Formula  System  Functional  Remark  Migration barrier of the pair of substitutional Br and a vacancy on Rh sites (along [-101]) [eV]  Migration barrier of the pair of substitutional Br and a vacancy on Rh sites (along [1-21]) [eV]
Br diffusion along the coincidence interface of Rh(111) with Al-terminated α-Al2O3(0001)  matched at 3:1 surface cells, rotated by 30°, Al2O3 strained by -2.2% and -2.2%  r2SCAN meta-GGA  this method missed its lab check; an idealized interface; the cell's two interfaces act on each other across the thin layer  2.11  2.11